First-principles data

wurtzite ZnS with Mg on 4.17% of the cation sites, stress-free, one quasi-random Zn46Mg2S48 cell, single domain / HSE06 (remark: not checked against measurements) / piezoelectric coefficient e33 0.18 C m⁻² / piezoelectric coefficient e31 -0.14 C m⁻² / piezoelectric coefficient e15 -0.10 C m⁻² / e31,eff of a substrate-clamped thin film -0.19 C m⁻²
Pca21 ZrO2 with N replacing 1.56% of the anions and H replacing 1.56% of the anions, zero external stress, Zr32O62NH periodic cell, one domain, index 1 for the long axis and 3 for the polar axis, pointing along P relative to fluorite / HSE06 (remark: not checked against measurements) / piezoelectric coefficient e33 -1.20 C m⁻² / piezoelectric coefficient e31 -1.86 C m⁻² / piezoelectric coefficient e32 -1.72 C m⁻² / piezoelectric coefficient e15 -0.30 C m⁻² / piezoelectric coefficient e24 0.60 C m⁻²
wurtzite AlN with Sr on 12.5% of the cation sites and Hf on 12.5% of the cation sites, stress-free, one quasi-random Al36Sr6Hf6N48 cell, single domain / r²SCAN (remark: not checked against measurements) / piezoelectric coefficient e33 1.27 C m⁻² / piezoelectric coefficient e31 -0.56 C m⁻² / piezoelectric coefficient e15 -0.32 C m⁻² / e31,eff of a substrate-clamped thin film -1.07 C m⁻²
w-ZnO:Be with Be at 8.33% of cation sites, (0001) film, biaxial strain ε = +3%, one Zn44Be4O48 quasirandom cell, no domain walls / LDA (remark: not checked against measurements) / piezoelectric coefficient e33 1.76 C m⁻² / piezoelectric coefficient e31 -0.43 C m⁻² / piezoelectric coefficient e15 -0.40 C m⁻² / e31,eff of a substrate-clamped thin film -1.46 C m⁻²
ZrO2 (polar orthorhombic Pca2₁) doped with Nd on 6.25% of the cation sublattice and charge-balanced by vacancies on 1.56% of O sites, coherently strained (111) film, -2% biaxial, disorder represented by one Zr30Nd2O63 quasirandom cell, single ferroelectric domain, 1-axis long, 3-axis parallel to the fluorite-referenced polarization / r²SCAN+rVV10 (remark: not checked against measurements; functionals disagree widely) / piezoelectric coefficient e33 -1.89 C m⁻²
Hf0.5Zr0.5O2 (polar orthorhombic Pca2₁) doped with Pr on 6.25% of the cation sublattice and charge-balanced by vacancies on 1.56% of O sites, fully relaxed, one Hf15Zr15Pr2O63 special quasirandom structure (SQS), single-domain, x_1 along the long axis and x_3 along P, with P referenced to fluorite / r²SCAN+rVV10 (remark: not checked against measurements) / piezoelectric coefficient e33 -1.60 C m⁻² / piezoelectric coefficient e31 -1.56 C m⁻² / piezoelectric coefficient e32 -1.75 C m⁻² / piezoelectric coefficient e15 -0.26 C m⁻² / piezoelectric coefficient e24 0.64 C m⁻²
Ba/Mo co-substituted Pca2₁ ZrO2 (Ba on 3.12% of cation sites, Mo on 3.12% of cation sites), fully relaxed, one Zr30BaMoO64 special quasirandom structure (SQS), single-domain, x_1 along the long axis and x_3 along P, with P referenced to fluorite / LDA (remark: not checked against measurements) / piezoelectric coefficient e33 -2.16 C m⁻² / piezoelectric coefficient e31 -1.94 C m⁻² / piezoelectric coefficient e32 -1.77 C m⁻² / piezoelectric coefficient e15 -0.20 C m⁻² / piezoelectric coefficient e24 0.90 C m⁻²